First-principles data

InGaZnO₄ (amorphous, low density, 5.53 g/cm³), Ga atom (bonded to 4 O; 3.94 Å from the defect) at an O vacancy holding one H (charge +1; as H on metal; the missing O was bonded to 2 In and 1 Zn; nearest metals In at 2.1 Å, In at 2.1 Å, Zn at 2.7 Å, Zn at 3.6 Å and Zn at 3.6 Å)
functional: HSE06 on r²SCAN geometries
remark: such values missed their lab check; a learned potential made the glass
⁷¹Ga C_Q: -25.1 MHz